## Ni4BeSi (Pmn21)
DFT (r2SCAN) results
D_calc: 7.54 g/cm3
energy above the convex hull of competing phases: 20 meV/atom
cohesive energy (E_coh): 4.94 eV/atom
N(E_F): 0.60 per eV per atom

## CaLuAlO4 (No. 12)
DFT (r2SCAN) results
D_calc: 6.61 g/cm3
energy above the convex hull of competing phases: 34 meV/atom